DFT results

Formula  Symmetry  Case  Method  Remark  Highest Γ-point phonon frequency [cm^-1]
Pb3S2Se  Immm  uniaxial strain ∥ [100]: -1.5%  GGA-PBEsol  without LO-TO splitting  206